First-principles data

formula	space group	functional	remark	result
orthorhombic Au1 La1 Sr1 Te3	Cmcm	r2SCAN+rVV10 shifted to the HSE06 gap	-	calculated offset of the absorption onset above the band gap 0.42 eV; lowest photon energy with direct absorption coefficient α_dir ≥ 10 μm⁻¹ 2.41 eV; coefficient of direct absorption for 589 nm light 3.8 per μm; ideal PCE at 0.5 μm absorber thickness (direct transitions only) 20.3 %
Mn2Ni5Pt	Pbam	DFT-r2SCAN	-	volume magnetization μ0M 1.35 T; spin polarization ratio at the Fermi level -32 %
Y2NiAl4Ge2	I4/mmm	DFT-r2SCAN	-	formation energy from the elements -0.69 eV atom⁻¹
triclinic Be1 La1 N3 Pu1	P-1	DFT-r2SCAN	-	volume magnetization μ0M 0.53 T
monoclinic Ac1 K3 La2 S6	C2/m	r2SCAN+rVV10	-	effective electron mass at 19° to the c direction 0.69 m₀; electron effective mass perpendicular to that direction 0.66 m₀
monoclinic As2 Ba1 O8 Sc1	C2/m	DFT-r2SCAN	-	minimum arsenic–oxygen bond distance d_min 1.67 Å; minimum scandium–oxygen bond distance d_min 2.09 Å; minimum barium–oxygen bond distance d_min 2.75 Å
monoclinic Cr2 Ga1 Na3 Se6	C2/m	DFT-r2SCAN	-	site-projected magnetic moment of Ga 0.05 μ_B; site-projected magnetic moment of Cr 2.95 μ_B
monoclinic Mo1 O5 Zr1	C2/c	DFT-r2SCAN	-	B0 37 GPa
triclinic copper(II) hexafluoroantimonate	P-1	r2SCAN+rVV10 shifted to the HSE06 gap	-	lowest photon energy with direct absorption coefficient α_dir ≥ 1 μm⁻¹ 4.73 eV; calculated offset of the absorption onset above the band gap 0.01 eV; lowest photon energy with direct absorption coefficient α_dir ≥ 10 μm⁻¹ 7.67 eV; coefficient of direct absorption for 589 nm light 0.00 per μm; ideal PCE at 0.5 μm absorber thickness (direct transitions only) 0.0 %
VMoNi2	P4/mmm	DFT-r2SCAN	-	Im ε_inter at ħω = 3 eV 24; Im ε_inter at ħω = 5 eV 11
Ag2Te2Se	C2/m	r2SCAN+rVV10	-	second-order elastic constant C44 7.8 GPa; second-order elastic constant C55 7.7 GPa; second-order elastic constant C66 4.4 GPa; second-order elastic constant C15 1.7 GPa; second-order elastic constant C25 -2.4 GPa; second-order elastic constant C35 -1.2 GPa
monoclinic Au1 Ba2 Zn2	C2/m	DFT-r2SCAN	-	optical absorption per unit volume of a small spherical particle in water between 400 and 700 nm 38 μm²/μm³; optical absorption per unit volume of a small spherical particle in water between 700 and 1350 nm 5.6 μm²/μm³
In2HfO5	Pnma	DFT-r2SCAN	-	minimum hafnium–oxygen bond distance d_min 1.94 Å; minimum indium–oxygen bond distance d_min 2.14 Å
ThRh2Si2	I4/mmm	DFT-r2SCAN	-	orbital-resolved DOS at EF for Th 6d (eV⁻¹ per Th atom) 0.62; orbital-resolved DOS at EF for Th 5f (eV⁻¹ per Th atom) 0.23; orbital-resolved DOS at EF for Rh 4d (eV⁻¹ per Rh atom) 0.60; orbital-resolved DOS at EF for Si 3p (eV⁻¹ per Si atom) 0.24
CaCu4ZnGa2	R-3m	DFT-r2SCAN	-	Re(ε) at 633 nm -16; ε″(633 nm) 12
NaSrRuO4	I4mm	DFT-HSE06	-	calculated smallest direct band-gap energy Eg,dir 1.91 eV
monoclinic C2 La1 Mn1	Cc	DFT-r2SCAN	-	average QTAIM atomic volume of La 20.1 Å^3; average QTAIM atomic volume of Mn 13.5 Å^3; average QTAIM atomic volume of C 12.2 Å^3
Zr8Al	I4/mmm	DFT-r2SCAN	metallic, and in good metals electrons carry most of the heat	ratio of bulk to shear moduli (K/G) 2.38; P-wave velocity VP 4.85 km s⁻¹; transverse elastic wave velocity vt 2.52 km s⁻¹; mean sound speed 2.82 km s⁻¹; Debye temperature θD 298 K; theoretical minimum κL 0.69 W m-1 K-1
monoclinic dibismuth trisulfate	C2/c	r2SCAN shifted to the HSE06 gap	-	lowest photon energy with direct absorption coefficient α_dir ≥ 1 μm⁻¹ 5.86 eV; calculated offset of the absorption onset above the band gap 0.12 eV; lowest photon energy with direct absorption coefficient α_dir ≥ 10 μm⁻¹ 6.16 eV; coefficient of direct absorption for 589 nm light 0.00 per μm; ideal PCE at 0.5 μm absorber thickness (direct transitions only) 0.0 %
ScMgNi	Cmcm	DFT-r2SCAN	-	second-order elastic constant C11 99.5 GPa; second-order elastic constant C12 33.7 GPa; second-order elastic constant C13 66.0 GPa; second-order elastic constant C22 87.3 GPa; second-order elastic constant C23 56.5 GPa; second-order elastic constant C33 86.5 GPa
tetragonal Ti2 Y1 Zr2	P4/mbm	DFT-r2SCAN	-	formation energy from the elements 0.12 eV atom⁻¹
KHC4O4Cl2	P1	DFT-r2SCAN	-	hole effective mass at 2° from the b axis 2.0 m₀; mh at 2° to [100] 6.6 m₀
CuAu2F12	C2/c	DFT-r2SCAN	-	B0 35 GPa
LaY2Se4	Cmcm	r2SCAN+rVV10	-	optical absorption per unit volume of a small spherical particle in water between 400 and 700 nm 2.6 μm²/μm³; optical absorption per unit volume of a small spherical particle in water between 700 and 1350 nm 13 μm²/μm³
monoclinic Au3 Cu4 Mg2	C2/m	DFT-r2SCAN	-	average QTAIM atomic volume of Mg 5.3 Å^3; average QTAIM atomic volume of Cu 14.1 Å^3; average QTAIM atomic volume of Au 21.9 Å^3
La2YSe3	P-3m1	r2SCAN+rVV10	-	rigidity modulus 34.9 GPa; E 91.3 GPa; Poisson's ratio ν 0.31; theoretical density 6.29 g/cm3; hydrostatic bulk modulus 79.0 GPa; universal anisotropic index 4.2
monoclinic F4 Ge2 O1	Cc	r2SCAN+rVV10	elastically unstable	second-order elastic constant C11 14.0 GPa; second-order elastic constant C12 8.7 GPa; second-order elastic constant C13 5.4 GPa; second-order elastic constant C22 31.2 GPa; second-order elastic constant C23 8.3 GPa; second-order elastic constant C33 22.6 GPa
MgSn3Se4	R-3m	r2SCAN+rVV10	-	V/N 25.4 Å^3/atom
HgI2Cl	P1	r2SCAN+rVV10	-	energy above the convex hull 28 meV/atom; cohesive energy (E_coh) 1.65 eV atom⁻¹; theoretical density 5.67 g/cm3; formation enthalpy with spin-orbit coupling -0.409 eV atom⁻¹
orthorhombic Cr1 O5 Ti1 Y1	Pbam	r2SCAN+U	-	ΔE to next VB (same spin) 0.00 eV
Bi2GaSe4Cl	C2/m	r2SCAN+rVV10	-	mean net atomic charge of Bi from Bader analysis 1.23 e; mean net atomic charge of Ga from Bader analysis 1.13 e; mean net atomic charge of Se from Bader analysis -0.72 e; mean net atomic charge of Cl from Bader analysis -0.72 e
cubic B7 Br1 Cr3 O13	F-43c	r2SCAN+U	-	largest sphere-integrated spin magnetic moment 3.16 μ_B; splitting between spin-up and spin-down bands averaged over the top 1 eV of filled states 0.002 eV; splitting between spin-up and spin-down bands averaged over the bottom 1 eV of empty states 0.00 eV; ΔE (lowest non-altermagnetic order minus lowest altermagnetic order) 5.6 meV per magnetic atom